compound  symmetry  theory  formation energy [eV/atom]
CoSb<sub>2</sub>O<sub>6</sub>  P4<sub>2</sub>/mnm  PBE+U  -1.81
Co2Cu  P-3m1  PBE  0.07